According to r2SCAN+SOC, orthorhombic TiZrSi2 in Amm2, no. 38 has an enthalpy of formation of -0.9 eV per atom. At the PET-MAD-S 1.6 (machine-learned potential) level, rhombohedral Cd4MgS5 in R3m, no. 160 (ε_biax = -1.2% in the (11-20) plane) shows a min. optical phonon freq. at Γ (imag. as negative) of 27.90 cm^-1. At the DFT (PBEsol) level, ScAl2N3 in I-4m2 (at 5 GPa) shows a min. optical phonon freq. at Γ (imag. as negative) of 204.5 cm^-1, a mean κ_lat (T = 300 K) of 91.69 W/mK, a κ_L (⊥ c, 300 K) of 115.3 W/mK and an average lattice thermal conductivity of the isotopically pure crystal at 300 K of 91.76 W/mK. According to MACE-MPA-0+D3(BJ) (machine-learned potential), stannite-type CuMn2InSe4 in I-42m has a cell volume per atom of 24 A^3/atom. According to MS-PBEl, V2NSb in P63/mmc has an enthalpy of formation of -0.5 eV per atom. At the DFT (r2SCAN) level, orthorhombic InTlS in Cmcm, no. 63 shows a cell parameter a of 3.963 Å, a cell parameter along the b axis of 13.91 Å, a c-axis length of 6.202 Å, a crystallographic density D_x of 6.824 g/cc, an average nearest-neighbor distance of 2.768 Å and a smallest first-neighbour distance of sulfur of 2.596 Å. At the hybrid DFT (HSE06) level, tetragonal ZnAu2 in I4/mmm, no. 139 shows an enthalpy of formation of -0.2 eV per atom. According to DFT (PBEsol), In2Al4P3Sb3 in P3m1 has a cell volume per atom of 26 A^3/atom. At the PET-OMAD-S (machine-learned potential) level, rhombohedral Zn3Mg2S3Te2 in R3m, no. 160 shows an elastic stiffness constant C44 of 12.63 GPa, a Voigt-Reuss-Hill Poisson ratio ν_VRH of 0.348, a v_L (polycrystal) of 4.341 km s⁻¹, a transverse wave speed c_T in a polycrystalline solid of 2.096 km s⁻¹ and a Debye temperature from elastic constants of 242.9 K. According to DFT (LDA), cubic Na3TeF in Pm-3m, no. 221 (at 6 GPa) has a static dielectric constant ε_0 of 8. According to DFT (PBEsol), NaFe2IO6 in R3 has a B_0 of 73 GPa. At the hybrid DFT (HSE06) level, orthorhombic In2Ir3CoZr2 in C222, no. 21 shows a theoretical band-gap energy of 0.0 eV. According to DFT (r2SCAN), triclinic LiNa3H4Te4 in P1, no. 1 (remark: doubtful) has a transverse wave speed c_T in a polycrystalline solid of 0.965 km s⁻¹ and a Debye temperature from elastic constants of 105.7 K. According to DFT (LDA), hexagonal Nb5MoN6 in P-6m2, no. 187 (remark: doubtful: it includes the strain energy of another functional's geometry) has an enthalpy of formation of -1.6 eV per atom. At the DFT (PBEsol) level, cubic NbAlO4 in F-43m, no. 216 (remark: without LO-TO splitting) shows a top zone-centre optical mode of 1029 cm^-1. At the SevenNet-l3i5 (machine-learned potential) level, tetragonal PdBaTe in I41md, no. 109 shows a cell volume per atom of 30 A^3/atom.